Calculated properties

With GGA-PBEsol, we obtain for Zn2ScSbO6 (R3) (remark: without LO-TO splitting) a highest phonon wavenumber at q = 0 (without LO–TO splitting) of 696 cm⁻¹.
With r²SCAN, we obtain for Ge2MgSe2Te (Immm) (remark: without LO-TO splitting) a highest phonon wavenumber at q = 0 (without LO–TO splitting) of 243 cm⁻¹.
Calculations on Cd5STe4 (I-4) (+3.38% shear strain between [001] and [110]) with r²SCAN (remark: without LO-TO splitting) yield a highest phonon wavenumber at q = 0 (without LO–TO splitting) of 252 cm⁻¹.
Calculations on Ni4AgZr (F-43m) with GGA-PBEsol (remark: without LO-TO splitting) yield a highest phonon wavenumber at q = 0 (without LO–TO splitting) of 373 cm⁻¹.
Calculations on YSc2In2N5 (Imm2) with PET-OMat-S (machine-learned potential) (remark: without LO-TO splitting) yield a highest phonon wavenumber at q = 0 (without LO–TO splitting) of 577 cm⁻¹.
Calculations on Ta6O (C2/m) with r²SCAN (remark: without LO-TO splitting) yield a highest phonon wavenumber at q = 0 (without LO–TO splitting) of 645 cm⁻¹.
Calculations on TcBa2H7 (Cm) (+4.5% shear deformation between [001] and [010]) with PET-OMat-S+D3(BJ) (machine-learned potential) (remark: without LO-TO splitting) yield a highest phonon wavenumber at q = 0 (without LO–TO splitting) of 1954 cm⁻¹.
Calculations on Pd3Rh2 (I4/mmm) (lattice fixed to that of Rh2Ni3) with r²SCAN (remark: without LO-TO splitting) yield a highest phonon wavenumber at q = 0 (without LO–TO splitting) of 328 cm⁻¹.